Calculated properties

diamond cubic silicon, Ir in an interstitial position (Ir_{i}), charge 0, spin 1/2, about Cs symmetry, nucleus: Si with 4 Si at 2.33 to 2.37 Å, 2.33 Å from the atom with the most spin / HSE06 (remark: the isotropic part lacks core polarization) / ²⁹Si isotropic hyperfine coupling constant 9.89 MHz / axial component b of the ²⁹Si hyperfine tensor (A∥ = a + 2b) 0.50 MHz
beta-Si3N4 (P63/m), interstitial Ti, charge 0, spin 1, about Ci symmetry, nucleus: Si with 4 N at 1.73 to 1.74 Å, 3.47 Å from the atom with the most spin, mean of 2 alike, the higher in isotropic coupling's size of 2 such / PBEsol on HSE06 geometries (remark: this charge is never the stable one; the isotropic part lacks core polarization) / ²⁹Si isotropic hyperfine coupling constant -14.7 MHz / axial component b of the ²⁹Si hyperfine tensor (A∥ = a + 2b) -0.45 MHz